| crystal | symmetry | system | theory | remark | result |
|---|---|---|---|---|---|
| wolframite-type GaTaO4 | P2/c | interstitial Ta | DD-RSH-CAM | - | transition level above valence band (0/-1) 5.23 eV; transition level below conduction band (0/-1) 1.12 eV; transition level above valence band (-1/-2) 5.62 eV; transition level below conduction band (-1/-2) 0.73 eV; transition level above valence band (-2/-3) 5.87 eV; transition level below conduction band (-2/-3) 0.49 eV |
| ternary skutterudite Rh₂Ge₃Se₃ | - | Sb_Se, 18f site, fractional coordinates 0.02, 0.19, 0.33 | HSE06 | - | transition level above valence band (0/-1) 0.00 eV; transition level below conduction band (0/-1) 0.97 eV |
| Sc₂WO₆ | P4₂/mnm | Wᵢ | HSE06 | further charges may be stable | transition level above valence band (+6/+4) 2.19 eV; transition level below conduction band (+6/+4) 1.74 eV; transition level above valence band (+4/+2) 2.69 eV; transition level below conduction band (+4/+2) 1.24 eV; transition level above valence band (+2/+1) 2.92 eV; transition level below conduction band (+2/+1) 1.01 eV |
| CdSe | P6₃mc | Se_Cd, 2a position with (x, y, z) = (0, 0, 0) | DD-RSH-CAM | further charges may be stable | transition level above valence band (+2/+1) 0.46 eV; transition level below conduction band (+2/+1) 1.60 eV; transition level above valence band (+1/0) 0.82 eV; transition level below conduction band (+1/0) 1.24 eV; transition level above valence band (0/-2) 2.02 eV; transition level below conduction band (0/-2) 0.03 eV |
| CsYCdSe₃ | Cmcm | Co_Y | HSE06 | - | transition level above valence band (+2/0) 0.19 eV; transition level below conduction band (+2/0) 2.95 eV; transition level above valence band (0/-1) 0.74 eV; transition level below conduction band (0/-1) 2.40 eV; transition level above valence band (-1/-2) 2.74 eV; transition level below conduction band (-1/-2) 0.40 eV |
| zinc-blende ZnSe | F-43m | Hf on Zn's site | DD-RSH-CAM | - | transition level above valence band (+2/+1) 2.05 eV; transition level below conduction band (+2/+1) 1.00 eV |
| Ag₂AlBS₄ | I-4 | F_S | HSE06 | further charges may be stable | transition level above valence band (+1/-1) 2.23 eV; transition level below conduction band (+1/-1) 1.00 eV |
| ordered InAs₀.₅P₀.₅ | P-4m2 | P_In | r²SCAN+rVV10 with HSE06 band edges | - | transition level above valence band (+2/+1) 0.63 eV; transition level below conduction band (+2/+1) 0.25 eV; transition level above valence band (+1/0) 0.81 eV; transition level below conduction band (+1/0) 0.07 eV |
| NaBa3TaO6 | R-3c | Ti on Ta's site | HSE06 | - | transition level above valence band (+1/-1) 1.21 eV; transition level below conduction band (+1/-1) 3.71 eV |
| LiInMo₃O₈ | P3m1 | N_O, crystallographic site 3d, (x, y, z) = (0.5, 0.5, 0.32) | r²SCAN with HSE06 band edges | - | transition level above valence band (+1/0) 0.61 eV; transition level below conduction band (+1/0) 2.07 eV; transition level above valence band (0/-1) 1.14 eV; transition level below conduction band (0/-1) 1.54 eV |
| CdZn4Te4Se | Imm2 | Se vacancy | r²SCAN+rVV10 with HSE06 band edges | - | transition level above valence band (+2/0) 0.46 eV; transition level below conduction band (+2/0) 1.57 eV; transition level above valence band (0/-1) 1.63 eV; transition level below conduction band (0/-1) 0.40 eV; transition level above valence band (-1/-2) 1.65 eV; transition level below conduction band (-1/-2) 0.38 eV |
| CdBeSe₂ | Pna2₁ | Al_Be | HSE06 | - | transition level above valence band (+1/0) 2.78 eV; transition level below conduction band (+1/0) 0.03 eV |
| BaSnF6 | R-3 | Sb on Sn's site | HSE06 | - | transition level above valence band (+1/-1) 5.67 eV; transition level below conduction band (+1/-1) 2.18 eV |
| α-Zn₂V₂O₇ | - | F_O, 8f site, fractional coordinates 0.22, 0.42, 0.11 | r²SCAN with HSE06 band edges | - | transition level above valence band (+1/0) 2.66 eV; transition level below conduction band (+1/0) 1.38 eV |
| GaNbO4 | C2/m | O vacancy, site 4i at 0.14 0 0.02 | HSE06 | - | transition level above valence band (+2/0) 3.55 eV; transition level below conduction band (+2/0) 1.57 eV; transition level above valence band (0/-1) 3.99 eV; transition level below conduction band (0/-1) 1.13 eV |
| SmOF | R-3m | Zr_Sm | HSE06 | 4f levels left out | transition level above valence band (+1/0) 5.36 eV; transition level below conduction band (+1/0) 0.88 eV; transition level above valence band (0/-1) 5.49 eV; transition level below conduction band (0/-1) 0.75 eV |